the reaction cyclo[C(CH3)(NCH3)N(CH3)SiH]* → cyclo[C(CH3)(NCH3)N(CH3)Si]* + H* on Ni/Si-terminated NiSi(010) (axes b < a < c) by harmonic transition-state theory on optB88-vdW//rev-vdW-DF2 (remark: the same calculation in rev-vdW-DF2 missed its lab check on barriers; only an estimate, as no saddle converged) => log10(k1/s⁻¹), forward step, T = 200 °C 10.9, log10(k1/s⁻¹), forward step, T = 300 °C 11.1, log10(k1/s⁻¹), forward step, T = 400 °C 11.3
Ir(hfac)(CO)2* → Ir(hfac)(CO)* + CO* on Ir(211) + 4.4 Al/nm², 1.82 nm² cell, hfac: hexafluoroacetylacetonate by harmonic transition-state theory on optB88-vdW//rev-vdW-DF2 (remark: the same calculation in rev-vdW-DF2 missed its lab check on clean surfaces' barriers; it may split as it lands; may be too fast, as any rise to the separated fragments isn't counted) => log10(k1/s⁻¹), forward step, T = 200 °C 9.8, log10(k1/s⁻¹), forward step, T = 300 °C 10.4, log10(k1/s⁻¹), forward step, T = 400 °C 10.9
ligand-exchange pathway from ScBr3 + SiH2Cl2 to ScHBr2 + SiHBrCl2 in the gas phase by PBE0-D3(BJ)//ωB97X-D3(BJ) (remark: not checked against measurements) => ΔrH(298 K) 134.9 kJ/mol
gaseous MeSO3H, name: methanesulfonic acid by binary-encounter-Bethe (BEB) theory on G0W0 levels//ωB97X-D3(BJ) (remark: not checked against measurements) => total electron impact ionisation cross-section at 12 eV 0.00261 Å², total electron impact ionisation cross-section at 15 eV 0.586 Å², total electron impact ionisation cross-section at 20 eV 2.41 Å², total electron impact ionisation cross-section at 30 eV 5.73 Å², total electron impact ionisation cross-section at 50 eV 9.03 Å², total electron impact ionisation cross-section at 70 eV 10.1 Å²